Computed values

| Crystal | Space group | Theory | HSE06 energy gap without minus with spin-orbit interaction [eV] |
|---|---|---|---|
| Bi2SbTe3 | P-3m1 | HSE06 with spin-orbit coupling | 0.00 |
| tetragonal Cs1 Ga1 Pt2 | I-42d, #122 | HSE06 with spin-orbit coupling | 0.00 |
| monoclinic Bi3 Cd2 Sr2 | C2/m, #12 | HSE06 with spin-orbit coupling | 0.09 |
| monoclinic Be8 Po1 Te9 Zn2 | Pm, #6 | HSE06 with spin-orbit coupling | 0.58 |
| tetragonal Ag1 Bi2 Ca1 | P4/nmm, #129 | HSE06 with spin-orbit coupling | 0.00 |
| orthorhombic Be1 Te4 Zn3 | Pmn21, #31 | HSE06 with spin-orbit coupling | 0.28 |
| cubic Bi2 Pd3 S2 | I213, #199 | HSE06 with spin-orbit coupling | 0.00 |